transition-state theory on HSE06-D3(BJ)//r2SCAN+rVV10 gives tricarbonyl(cycloheptatriene)molybdenum adsorbed on a full inhibitor layer of trimethoxy(propyl)silane (bound by Si(nPr)(OMe)3 + H* → SiC5H13O2* + CH4O; 2.8 per nm²), less one molecule per cell, on amorphous SiO2 surface bearing 4.1 OH groups per nm² (lateral cell area: 1.45 nm²) (remark: not checked against measurements; one patch of a glass that a learned potential made; the slab has a lower form; with estimated vibrations) a Arrhenius activation energy of molecular desorption (250 °C) of 0.89 eV, a log10 of the rate constant of molecular desorption in s⁻¹ (150 °C) of 7.4, a log10 of the rate constant of molecular desorption in s⁻¹ (250 °C) of 9.4 and a log10 of the rate constant of molecular desorption in s⁻¹ (350 °C) of 10.8.